bcc W(110)/AlSb(110) interface; r2SCAN+rVV10 (remark: this method failed a lab check: work of separation); work of separation W_sep: 2.49 J/m2
Y8CN3 (R-3m); DFT (r2SCAN); mass per unit volume: 4.89 g cm⁻³; formation energy ΔEcp relative to the most competing phases: 51 meV per atom; E_coh per atom: 5.61 eV/atom; electronic density of states at the Fermi level N(EF): 0.47 per eV per atom
Ag(111)/RbO(011) Schottky contact; r2SCAN+rVV10 with HSE06 band edges (remark: this method failed a lab check: a barrier's change between two metals on one substrate); Schottky barrier height for electrons: 2.65 eV; Schottky barrier height for holes: 0.845 eV
Cu(111)/BaAl₂O₄(0001) interface; r2SCAN+rVV10; d_min (film–substrate): 2.08 Å; interfacial dipole shift: 1.03 eV